Calculated properties

1. Ti2CuGe in P4/mmm, +0.5% biaxial strain in the (001) plane: optB88-vdW lowest zone-center optical phonon frequency (negative if imaginary) 103.0 cm-1
2. HfZrS$_2$Se$_2$ in #8, +1% uniaxial strain along [010]: rVV10 lowest zone-center optical phonon frequency (negative if imaginary) 56.71 cm-1
3. Ti$_2$SiSn in #119: PET-OMat-S (machine-learned potential) single-crystal elastic constant C44 51.78 GPa, ν$_H$ 0.308, polycrystalline P-wave velocity 5.643 km s⁻¹, aggregate shear-wave velocity V$_S$ 2.971 km s⁻¹, elastic-constant Debye temperature T$_D$ 383.7 K
4. BaZnO$_2$ in #152, -2.4% uniaxial strain along [0001]: DFT (r2SCAN) static ε$_r$ 13.2